Simulation summary

- AgAuSc2O4 (P2/m), temperature: 300, carriers: holes, doping: 19: r²SCAN's bands with HSE06's correction to the gap (without spin-orbit coupling) calculated energy gap Eg of the underlying band structure 3.15 eV